DFT results

Task: estimate the r2SCAN result for tetragonal Pt$_{3}$Ge [I4/mcm] (r2SCAN structure) (remark: the lattice has imaginary phonons at 295 K in one or more functionals).
Answer: mean Fermi velocity 3.83 ×10⁵ m/s

Q: What does r2SCAN give for tetragonal Hf$_{3}$Te$_{2}$ [I4/mmm] (r2SCAN structure) (remark: without dispersion, so weakly bound layers or chains may lie too far apart)?
A: The mean Fermi velocity is 5.06 ×10⁵ m/s.

Q: What does r²SCAN + spin-orbit coupling give for Y4PtGa12 [Im-3m] (r2SCAN structure)?
A: The mean Fermi velocity is 6.76 ×10⁵ m/s.

Q: What does LAK give for hexagonal Ta$_{4}$AlC$_{3}$ [P6$_{3}$/mmc] (r2SCAN structure)?
A: The mean Fermi velocity is 4.48 ×10⁵ m/s.